Simulation summary

| Compound | System | Method | Remark | Result |
|---|---|---|---|---|
| elementary step SiFN(CH3)2* → N(CH3)2* + SiF* on the Ru/Si-terminated (110) surface of RuSi in the CsCl structure type | - | harmonic transition-state theory on RPBE//rev-vdW-DF2 | - | log10 of the rate constant of the forward reaction in s⁻¹ at 200 °C 2.8; log10 of the rate constant of the forward reaction in s⁻¹ at 300 °C 4.6; log10 of the rate constant of the forward reaction in s⁻¹ at 400 °C 5.9; log10 of the reverse rate constant in s⁻¹ at 300 °C, per site at unit coverages 12.1 |
| the reaction N2H4* → 2 NH2* on Mo(110) precovered with 12.5 NH per nm² | 1.12 nm² cell | harmonic transition-state theory on r2SCAN+rVV10//rev-vdW-DF2 | the same calculation in rev-vdW-DF2 missed its lab check on clean surfaces' barriers; the barrier may be too high, as the path starts above the reactants' lowest state | log10 of the rate constant of the forward reaction in s⁻¹ at 200 °C 0.3; log10 of the rate constant of the forward reaction in s⁻¹ at 300 °C 2.4; log10 of the rate constant of the forward reaction in s⁻¹ at 400 °C 3.9; log10 of the reverse rate constant in s⁻¹ at 300 °C, per site at unit coverages -19.1; log10(s_r) at 300 °C, with s_r the reactive sticking coefficient without blocking by the layer -7.1 |
| splitting of chemisorbed CH3CH2CH2CH into adsorbed CH3CH2CH2C and a hydrogen adatom on Si-terminated WSi2(112) with the tetragonal structure | - | harmonic transition-state theory on r2SCAN+rVV10//rev-vdW-DF2 | the same calculation in rev-vdW-DF2 missed its lab check on barriers | log10 of the rate constant of the forward reaction in s⁻¹ at 200 °C 5.8; log10 of the rate constant of the forward reaction in s⁻¹ at 300 °C 7.1; log10 of the rate constant of the forward reaction in s⁻¹ at 400 °C 8.0; log10 of the reverse rate constant in s⁻¹ at 300 °C, per site at unit coverages 2.8 |
| reaction Mo((CH3)3CN)(N(CH3)2)2* → Mo((CH3)3CN)(N(CH3)2)* + N(CH3)2* on Si-terminated Mo3Si(110) | - | harmonic transition-state theory on RPBE//rev-vdW-DF2 | - | log10 of the rate constant of the forward reaction in s⁻¹ at 200 °C 7.3; log10 of the rate constant of the forward reaction in s⁻¹ at 300 °C 8.3; log10 of the rate constant of the forward reaction in s⁻¹ at 400 °C 9.0; log10 of the reverse rate constant in s⁻¹ at 300 °C, per site at unit coverages 2.9 |